[AM05] HfTi2Ru2NiGa2Al (Amm2): density of states N(E) averaged over approximately EF ± 0.4 eV = 0.613 states/eV per atom
[SevenNet-0 (machine-learned potential)] AlCCrZr (#187), neutral V_Al (18-fold site), supercell size: 32 atoms, reference: pure elements: E_f = 2.74 eV